At the r2SCAN+rVV10 level, ScInS3 in Cmc21 shows a G-modulus of 20 GPa and a Young's modulus (Y) of 51 GPa.
At the r2SCAN+U level, MgZnNi3O8 in R3m shows a G-modulus of 58 GPa and a Young's modulus (Y) of 153 GPa.
At the r2SCAN+rVV10 level, La3Mg7In4 in Immm shows a G-modulus of 26 GPa and a Young's modulus (Y) of 67 GPa.
At the DFT-r2SCAN level, Nd3Ga5SiO14 in P3 shows a G-modulus of 52 GPa and a Young's modulus (Y) of 136 GPa.
According to r2SCAN+rVV10, Pd2SnSe3 in P-3m1 has a G-modulus of 21 GPa and a Young's modulus (Y) of 56 GPa.
According to DFT-PBEsol, Ti3MoGa2 in P-3m1 has a G-modulus of 76 GPa and a Young's modulus (Y) of 195 GPa.
At the DFT-r2SCAN level, Ni3PdSi4 in P21/m shows a G-modulus of 80 GPa and a Young's modulus (Y) of 208 GPa.
At the DFT-r2SCAN level, Ag6HgBr8 in Fm-3m shows a G-modulus of 10 GPa and a Young's modulus (Y) of 27 GPa.
At the DFT-r2SCAN level, ErNi5B2 in Immm shows a G-modulus of 95 GPa and a Young's modulus (Y) of 246 GPa.
According to DFT-r2SCAN, Fe7Pt6 in R-3m has a G-modulus of 61 GPa and a Young's modulus (Y) of 167 GPa.
According to DFT-r2SCAN, AgReF6 in R-3 has a G-modulus of 5 GPa and a Young's modulus (Y) of 13 GPa.
According to DFT-r2SCAN, Fe5Co6Al in P-3m1 has a G-modulus of 123 GPa and a Young's modulus (Y) of 305 GPa.
According to r2SCAN+rVV10, K2Cu2Te5 in Cmcm has a G-modulus of 17 GPa and a Young's modulus (Y) of 42 GPa.
According to DFT-r2SCAN, Ba2FeO4 in P21/c has a G-modulus of 30 GPa and a Young's modulus (Y) of 79 GPa.
According to r2SCAN+rVV10, ordered Mg0.25Zn0.75O in Cm has a G-modulus of 42 GPa and a Young's modulus (Y) of 116 GPa.
At the r2SCAN+rVV10 level, rubidium hydrogen selenate in P212121 shows a G-modulus of 12 GPa and a Young's modulus (Y) of 31 GPa.
According to r2SCAN+rVV10, NaGe2N3 in Cmc21 has a G-modulus of 85 GPa and a Young's modulus (Y) of 215 GPa.
According to DFT-r2SCAN, MgPtF6 in R-3 has a G-modulus of 30 GPa and a Young's modulus (Y) of 71 GPa.
According to r2SCAN+rVV10, Li3Pd4Sb in I4/mmm has a G-modulus of 30 GPa and a Young's modulus (Y) of 83 GPa.
At the DFT-r2SCAN level, Mg2CoIr5B2 in P4/mbm shows a G-modulus of 105 GPa and a Young's modulus (Y) of 275 GPa.
At the DFT-r2SCAN level, Lu3Ir7B2 in R-3m shows a G-modulus of 82 GPa and a Young's modulus (Y) of 220 GPa.
According to DFT-r2SCAN, Sc5Se4S in I4/m has a G-modulus of 49 GPa and a Young's modulus (Y) of 123 GPa.
At the r2SCAN+U level, SrCuMg14O16 in Pmmm shows a G-modulus of 112 GPa and a Young's modulus (Y) of 270 GPa.
At the r2SCAN+rVV10 level, YSb3Se6 in P21/m shows a G-modulus of 14 GPa and a Young's modulus (Y) of 36 GPa.
According to r2SCAN+rVV10, cinnabar (HgS) in P3121 has a G-modulus of 15 GPa and a Young's modulus (Y) of 37 GPa.
At the DFT-r2SCAN level, RuAl2 in I4/mmm shows a G-modulus of 138 GPa and a Young's modulus (Y) of 332 GPa.
According to DFT-r2SCAN, Ra4ZrO6 in R-3c has a G-modulus of 35 GPa and a Young's modulus (Y) of 90 GPa.
At the DFT-r2SCAN level, calcium zinc oxysulfide in P63mc shows a G-modulus of 38 GPa and a Young's modulus (Y) of 98 GPa.
At the DFT-r2SCAN level, CeRuC2 in Cmcm shows a G-modulus of 92 GPa and a Young's modulus (Y) of 236 GPa.
According to DFT-r2SCAN, LaRh6Ge4 in P-6m2 has a G-modulus of 82 GPa and a Young's modulus (Y) of 216 GPa.
At the r2SCAN+U level, BaCu2O4 in I41/a shows a G-modulus of 31 GPa and a Young's modulus (Y) of 85 GPa.
According to DFT-r2SCAN, InGa2AlO6 in Pna21 has a G-modulus of 73.4 GPa and a Young's modulus (Y) of 194 GPa.